DFT results

rev-vdW-DF2 run on *RhF6 → *RhF5 + *F on Rh(111) predosed with silicon to 9.9 atoms nm⁻², 1.01 nm² cell (remark: further bonds break past the saddle) finished: r(Rh···F) of the scissile bond in the transition structure = 2.46 Å, abs(ν_imag) at the TS, rigid slab = 76 cm-1, q_Bader(ads) at the TS = -2.61 e, change in forward activation energy on including zero-point energy = -0.02 eV